Calculated properties

Au (space group #225), Y substituting for Au at the (111) coherent twin boundary by r2SCAN (VASP) -> defect relaxation volume away from the fault, in the bulk-like region 8.8 Å3
Pca2_1 Hf0.5Zr0.5O2 (010) slab in vacuum (6 cation layers), P ∥ c, alternating Hf/Zr planes, ε_biaxial = +3%, clean by HSE06 on r2SCAN+rVV10 geometries (remark: not checked against measurements; it may have no barrier to the lower form; only metastable) -> γ_surf (mean of both faces, relative to the equally strained crystal) 1.69 J/m^2, relative energy (unstrained monoclinic P21/c bulk taken as zero) 628.5 meV per cation, absolute value of the vacuum-level discontinuity across the film 0.00 eV